DFT results

1. CH3C(CH2)CH2* → CH3C(CH)CH2* + H* on Al/Cu-terminated η2-CuAl(001) (axes b < c < a): optB88-vdW//rev-vdW-DF2 (remark: not checked against measurements) reaction energy at infinite separation of the adsorbed species 0.32 eV